Simulation summary

Crystal; Symmetry; System; Theory; Remark; Result
Cu2GeTe3; Imm2; (101) surface, slab: large; DFT-r2SCAN; -; H adsorption energy (r2SCAN) -0.02 eV
trigonal Mg2CdTe3; P3m1, no. 156; -; r²SCAN+rVV10; -; magnetization M 0.0 μB/atom
tetragonal In2GeTe; I-42d, no. 122; -; r²SCANh; -; volume per atom 32 Å^3/atom
orthorhombic NdNiGe2(001) surface; Cmcm, no. 63; NM calculation; DFT-r2SCAN; -; E_surf 1.1 J/m²
monoclinic Sr2CaWO6; -; neutral missing O atom, O-rich; DFT-r2SCAN; -; defect formation energy 6.4 eV
orthorhombic Sc4Ni3Si; Pmm2, no. 25; -; DFT-r2SCAN; -; "shear modulus 29 GPa; Young's modulus 79 GPa"
monoclinic K2(H3PO4)(SeO4); Pc, no. 7; (010) surface; DFT-r2SCAN; perhaps lowered by a distortion; E_surf 0.6 J/m²
tetragonal MgTi4Co5(105) surface; P4/mmm, no. 123; -; DFT-r2SCAN; -; work function Φ 4.3 eV